Calculated properties

An In atom (bonded to 5 O; 3.30 Å from the defect) at an O vacancy holding one H (charge +1; as H on metal; the missing O was bonded to 1 Ga and 2 Zn; nearest metals Zn at 1.9 Å, Zn at 2.1 Å, Ga at 2.1 Å, Zn at 2.8 Å and In at 3.3 Å) in InGaZnO4 (amorphous) was studied in LAK on r²SCAN geometries (remark: such values missed their lab check, which had only other elements; a learned potential made the glass; includes a lasting rearrangement of the glass), where its ¹¹⁵In quadrupolar coupling constant C_Q equals -229 MHz.